According to PBEsol, Ir3Zn (space group Imm2) has a mean density of states in a window of roughly ±0.2 eV centred on E<sub>F</sub> of 0.490 states/eV per atom and a mean carrier speed at the Fermi energy of 5.268 10⁵ m/s.

According to r²SCAN, the (001) surface of Pt2Pd5 (space group C2/m) (6.1 Å film) has a mean density of states in a window of roughly ±0.2 eV centred on E<sub>F</sub> of 1.634 states/eV per atom.

According to HSE06, a (0001) film of TaNb<sub>2</sub>Co<sub>9</sub> (film thickness ~12 Å, plane indexed on the ordered lattice, Ir replacing the outermost Co atoms) has a mean density of states in a window of roughly ±0.2 eV centred on E<sub>F</sub> of 0.410 states/eV per atom.

According to r²SCAN, Fe<sub>5</sub>Ir<sub>4</sub> (110) (space group #139) (11.0 Å thick film) has a mean density of states in a window of roughly ±0.2 eV centred on E<sub>F</sub> of 0.934 states/eV per atom, an electron spin polarization in an energy window around E<sub>F</sub> of -5.80 % and a largest single-site spin moment (m<sub>max</sub>) of 3.162 μ_B.

According to r²SCAN, Ti<sub>5</sub>ZnSb<sub>2</sub> (101) (space group #140) (11.4 Å thick film) has a mean density of states in a window of roughly ±0.2 eV centred on E<sub>F</sub> of 0.938 states/eV per atom.

At the HSEsol level, the (010) surface of Pt5In (space group C2/m) (8.5 Å film) shows a mean density of states in a window of roughly ±0.2 eV centred on E<sub>F</sub> of 0.688 states/eV per atom.

According to PBEsol, the (100) surface of LaAu2GaSn (space group P4/nmm) (6.8 Å film) has a mean density of states in a window of roughly ±0.2 eV centred on E<sub>F</sub> of 0.673 states/eV per atom.

According to r2SCAN+D3(BJ)-ATM, YScCu<sub>2</sub>Ga<sub>2</sub> (space group #164) has a mean density of states in a window of roughly ±0.2 eV centred on E<sub>F</sub> of 0.384 states/eV per atom.